Calculated properties

With PBE0, we obtain for scheelite-type BaWO4 (I41/a) an atomic volume of 16.9 Å^3/atom.

Calculations on CoRu2Ga2Al (P4/mmm) with DFT (r2SCAN) yield a shear modulus of 103 GPa and an elastic modulus of 264 GPa.

Calculations on Cu3Ni2S12 (P2/m) with r2SCAN+rVV10 yield a formation energy from the elements of -0.24 eV atom⁻¹.

With DFT (r2SCAN), we obtain for GdB9 (P-3m1, no. 164) a compression modulus of 156 GPa.

Calculations on Tl2Hg3Ge2Te8 (P222, no. 16) with r2SCAN+rVV10 yield a formation energy from the elements of -0.16 eV atom⁻¹.

With DFT (r2SCAN), we obtain for MgCoSe2 (P-4m2, no. 115) a maximum local magnetic moment of 2.33 μ_B, a μ_0M of 0.00 T and a lowest energy among non-FM spin configurations, referenced to FM of -124 meV per magnetic atom.

Calculations on FeTaO4 (P2/c) with r2SCAN+U yield a current spin polarization P (maximized over direction) of 0.0 %, a largest altermagnetic splitting between spin-up and spin-down bands of 0.00 eV and an avg. altermagnetic splitting ΔE_avg of 0.000 eV.

With DFT (r2SCAN), we obtain for Ca3O(CN2)2 (P-3m1, no. 164) (remark: without LO-TO splitting) a top zone-centre optical mode of 2243 cm^-1.

With r2SCAN+rVV10, we obtain for KAs2Te (Pnma, no. 62) an E_hull (compound itself excluded from the hull) of 14 meV/atom.

Calculations on K2CoI4 (I-42m, no. 121) with DFT (r2SCAN) yield an atomic volume of 41.8 Å^3/atom.

Calculations on Sr3FeN3 (P63/m, no. 176) with DFT (r2SCAN) yield a calculated bandgap of 0.00 eV.

With DFT (PBE), we obtain for V5CN4 (Amm2) a formation energy from the elements of -0.95 eV atom⁻¹.

With HSE06 with spin-orbit coupling, we obtain for CsAuO2 (Cmcm, no. 63) a difference between the direct and fundamental band gaps (HSE06+SOC) of 0.35 eV and an E_g(HSE06) − E_g(HSE06+SOC) of -0.04 eV.

With hybrid DFT (HSE06), we obtain for NaReO4 (Pnma, no. 62) a calculated bandgap of 6.19 eV.

Calculations on K4TiMn2As4 (I-42m, no. 121) with r2SCANh yield a calculated smallest direct gap of 1.44 eV and a density ρ of 3.36 g/cm^3.

Calculations on CoO2 (I-42d) with r2SCAN linear response yield a θ_CW (linear response) of -2169 K.

Calculations on TaNbTe (P4/nmm, no. 129) with r2SCAN+rVV10 (remark: the magnetic order is undecided) yield a maximum local magnetic moment of 0.16 μ_B, a μ_0M of 0.00 T, an absolute spin polarisation at the Fermi level of 0.0 % and a lowest energy among non-FM spin configurations, referenced to FM of 0.0 meV per magnetic atom.

Calculations on TlSbO4 (I41md) with r2SCAN+rVV10 yield a magnetization M of 0.00 μB/atom.

With hybrid DFT (HSE06), we obtain for Zr6N6I3Cl5 (P1, no. 1) a calculated smallest direct gap of 1.84 eV.

With HSE06 with spin-orbit coupling, we obtain for Cs2AgRhCl6 (Fm-3m, no. 225) an energy gap E_g from the HSE06 hybrid functional with spin–orbit interaction of 2.20 eV, a HSE06 spin splitting at the valence band maximum of 0.000 meV, a Rashba parameter at the valence band maximum (HSE06) of 0.00 eV Å, a HSE06 spin-splitting energy ΔE at the CBM of 0.000 meV, a Rashba parameter at the conduction band minimum (HSE06) of 0.00 eV Å and a HSE06 VBM valley splitting of 0.000 meV.

With DFT (r2SCAN), we obtain for KPbVO4 (P-3m1, no. 164) a formation energy from the elements of -2.16 eV atom⁻¹.

With DFT (PBE), we obtain for SmPtIn (P-62m, no. 189) an atomic volume of 22.9 Å^3/atom.

Calculations on CaY2Se4 (I-42d, no. 122) with DFT (PBE) yield a shear modulus of 29 GPa and an elastic modulus of 74 GPa.

With r2SCAN+U, we obtain for CsNiInF6 (Imma, no. 74) a maximum local magnetic moment of 1.74 μ_B, a μ_0M of 0.00 T and a lowest energy among non-FM spin configurations, referenced to FM of -14 meV per magnetic atom.

With r2SCANh, we obtain for MgBeH4 (Cmcm) an atomic volume of 8.8 Å^3/atom.

With r2SCAN+rVV10, we obtain for beta-BaCu2S2 a magnetization M of 0.00 μB/atom.

Calculations on La2MnO4 (Cmce, no. 64) with r2SCAN+U yield a calculated smallest direct gap of 1.93 eV.

Calculations on Mn5VO8 (P-1, no. 2) with r2SCAN+U yield a formation energy from the elements of -2.14 eV atom⁻¹.

Calculations on Sm4Sc22Au7 (R-3) with DFT (r2SCAN) yield a formation energy from the elements of -0.40 eV atom⁻¹.

With DFT (r2SCAN), we obtain for Gd2Tl (P63/mmc, no. 194) a magnetization M of 0.00 μB/atom.

Calculations on full-Heusler Co2MnAl with DFT (PBE) yield a maximum local magnetic moment of 2.60 μ_B, a μ_0M of 1.01 T, an absolute spin polarisation at the Fermi level of 82 % and a lowest energy among non-FM spin configurations, referenced to FM of 84 meV per magnetic atom. Measurements on it find a saturation magnetisation of 0.988 T (bulk).

Calculations on KMn2SnO6 (Cmcm, no. 63) with DFT (PBE) yield an atomic volume of 15.7 Å^3/atom.